Simulation summary

alpha-dilithium oxide (111), 7.9 Å film by DFT (LDA) → E_vac − E_VBM 4.42 eV